According to r2SCAN ΔSCF on r2SCAN+rVV10 geometries, a surface Zn atom (bonded to 3 O, and to C of the adsorbate; 0.3 Å above the adsorbate-free surface's top heavy atom; one of 2 alike) beside the adsorbed product of the step AlMe2* → AlMe* + Me* (earlier: AlMe3 monomer dissociates at its bond to Me) on clean wurtzite ZnO(10-10) (surface concentration Γ = 0.75 nm⁻²) (remark: its lab check passed, but had no case like this; the product may have lower forms) has a ΔBE(Zn 2p3/2) vs. the substrate peak of 0.02 eV, an initial-state term of ΔEB(Zn 2p3/2) relative to the substrate line of 0.10 eV and a final-state term of ΔEB(Zn 2p3/2) relative to the substrate peak of -0.08 eV.